* GaAlB2N4 in Cm, (010) surface, 7.1 Å film: SCAN conduction band minimum below the vacuum level 3.1 eV